[r²SCAN] MoNa₂O₁₂Te₄ (No. 15): hole mass (at 5° from the normal to the ab plane) = 1.5 m_e, hole mass (at 5° from a) = 5.7 m_e, hole mass (along b) = 7.6 m_e
[r2SCAN+rVV10] As₂BaNa₃ (No. 71): hole mass (along a) = 0.38 m_e, hole mass (along b) = 2.0 m_e, hole mass (along c) = 2.2 m_e
[r2SCAN+rVV10] C₂₂H₂₄N₂O₆S (No. 1): hole mass (at 4° from [111]) = 9.7 m_e
[r²SCAN] Ag₂Se₄TbY (No. 35): hole mass (along c) = 0.58 m_e, hole mass (along a) = 0.60 m_e, hole mass (along b) = 0.61 m_e
[r2SCAN+U] Cl₁₈Nb₆Tl₂V (No. 148): hole mass (in the ab plane) = 1.4 m_e, hole mass (along c) = 0.82 m_e
[r2SCAN+rVV10] TaIrSe4 (Pmn21): hole mass (along a) = 1.2 m_e, hole mass (along c) = 2.6 m_e, hole mass (along b) = 7.0 m_e
[r²SCAN] MgRb₂Sn (No. 63): hole mass (along a) = 0.80 m_e, hole mass (along c) = 1.6 m_e, hole mass (along b) = 4.0 m_e
[r²SCAN] wurtzite MnS: hole mass (in the ab plane) = 3.8 m_e, hole mass (along c) = 4.0 m_e
[r2SCAN+rVV10] CdCsPuSe₃ (No. 63): hole mass (along c) = 1.0 m_e, hole mass (along a) = 3.5 m_e
[r2SCAN+rVV10] Cs₂HfSc₂Se₆ (No. 12): hole mass (along a) = 0.38 m_e, hole mass (along b) = 0.39 m_e, hole mass (normal to the ab plane) = 26 m_e
[r2SCAN+rVV10] C₃H₁₅Mo₃N₃S₄ (No. 2): hole mass (at 19° from b) = 9.3 m_e, hole mass (at 4° from [111]) = 18 m_e, hole mass (at 13° from [1−1−1]) = 27 m_e
[r²SCAN] F₆SeSr (No. 166): hole mass (in the ab plane) = 2.3 m_e, hole mass (along c) = 0.94 m_e
[r2SCAN+U] Li2Ni3TeO8 (C2/m): hole mass (along a) = 1.4 m_e, hole mass (along b) = 3.4 m_e
[r2SCAN+U] BaNiO₅Y₂ (No. 71): hole mass (along a) = 0.70 m_e, hole mass (along c) = 3.0 m_e, hole mass (along b) = 8.5 m_e
[r²SCAN] Li₁₁Nb₁₂O₃₆ (No. 1): hole mass (at 3° from a) = 4.0 m_e, hole mass (at 5° from the normal to the ac plane) = 14 m_e
[r2SCAN+U] F₅MoSr (No. 15): hole mass (along a) = 36 m_e, hole mass (along b) = 44 m_e
[r2SCAN+rVV10] Cl₂I₂Rb₂Sr (No. 139): hole mass (in the ab plane) = 3.3 m_e, hole mass (along c) = 4.8 m_e
[r2SCAN+rVV10] Rb2CeSc2S6 (C2/m): hole mass (along a) = 0.77 m_e, hole mass (along b) = 1.1 m_e
[r²SCAN] AgF₆Li₂Zn (No. 1): hole mass (at 4° from [01−1]) = 4.7 m_e, hole mass (at 27° from the normal to the bc plane) = 7.7 m_e, hole mass (at 19° from [1−1−1]) = 11 m_e
[r2SCAN+rVV10] Br₆H₈P₂V (No. 87): hole mass (in the ab plane) = 8.6 m_e, hole mass (along c) = 4.5 m_e
[r2SCAN+U] CrF₇La (No. 14): hole mass (at 4° from a) = 12 m_e, hole mass (along b) = 14 m_e
[r2SCAN+rVV10] Br₂H₂Th (No. 166): hole mass (in the ab plane) = 2.2 m_e, hole mass (along c) = 1.4 m_e
[r2SCAN+rVV10] MnPb₅S₆ (No. 12): hole mass (at 2° from [10−1]) = 0.44 m_e, hole mass (along [101]) = 0.57 m_e, hole mass (along b) = 0.84 m_e
[r²SCAN] F₆HgMgZn (No. 163): hole mass (in the ab plane) = 4.2 m_e, hole mass (along c) = 2.1 m_e